DFT results

Q: What does HSE06 give for MoRh2Cu (I4/mmm)?
A: The Debye temperature from elastic constants is 441.2 K.

Task: estimate the SevenNet-0 (machine-learned potential) result for Ti4TaV3N4 (#107).
Answer: Debye temperature from elastic constants 511.5 K

Q: What does PBEsol give for La2Ir2Ni (Immm)?
A: The Debye temperature from elastic constants is 184.7 K.

Q: What does PET-OMat-S (machine-learned potential) give for ScIn3C2S2 (R-3m)?
A: The Debye temperature from elastic constants is 408.7 K.

Q: What does PBEsol give for Mg3CdS4 (#215)?
A: The Debye temperature from elastic constants is 297.7 K.

Q: What does PBEsol give for La2ScAg (#99)?
A: The Debye temperature from elastic constants is 202.5 K.

Task: estimate the PET-MAD-S 1.6 (machine-learned potential) result for NaLiCaMgBr6 (R3).
Answer: Debye temperature from elastic constants 207.7 K

Q: What does r2SCAN give for MoRu2Ni2 (#42)?
A: The Debye temperature from elastic constants is 457.8 K.

Task: estimate the PBEsol result for Cs3Tl2GaO6 (C2/m).
Answer: Debye temperature from elastic constants 256.5 K

Task: estimate the PBEsol result for IrCu (C2/m).
Answer: Debye temperature from elastic constants 344.0 K

Task: estimate the r2SCAN result for Ca2IrPtSn4 (#38).
Answer: Debye temperature from elastic constants 248.2 K

Q: What does PBEsol give for Ta11Ru (#71)?
A: The Debye temperature from elastic constants is 268.4 K.

Task: estimate the MACE-MPA-0 (machine-learned potential) result for Hf3Zr3CoAlIn (#174).
Answer: Debye temperature from elastic constants 270.4 K

Task: estimate the SevenNet-l3i5 (machine-learned potential) result for BaMgAu2Cd (#5).
Answer: Debye temperature from elastic constants 137.4 K

Q: What does PET-OMat-S (machine-learned potential) give for Ti4Ag7Au (#107)?
A: The Debye temperature from elastic constants is 232.4 K.

Q: What does HSE06 give for PbCd3Se2S2 (#8)?
A: The Debye temperature from elastic constants is 148.7 K.

Task: estimate the GAM result for MgGa2 (#139).
Answer: Debye temperature from elastic constants 279.1 K

Q: What does PET-OMat-S (machine-learned potential) give for PbSiGe6 (#82)?
A: The Debye temperature from elastic constants is 281.1 K.

Q: What does r2SCAN give for GdSbO4 (#13)?
A: The Debye temperature from elastic constants is 446.7 K.

Task: estimate the PET-OMAD-S (machine-learned potential) result for Ga2ScAl3N4P2 (#8).
Answer: Debye temperature from elastic constants 505.7 K

Task: estimate the MACE-MPA-0 (machine-learned potential) result for Sr8SnPbO12 (#148).
Answer: Debye temperature from elastic constants 354.7 K

Task: estimate the SevenNet-0 (machine-learned potential) result for YAlNb2O8 (C2).
Answer: Debye temperature from elastic constants 500.6 K

Task: estimate the PBEsol result for Sr2Ga2Ge (C2/m).
Answer: Debye temperature from elastic constants 274.5 K

Task: estimate the PET-OMat-S (machine-learned potential) result for CoIrCu4In6 (C2/m).
Answer: Debye temperature from elastic constants 159.7 K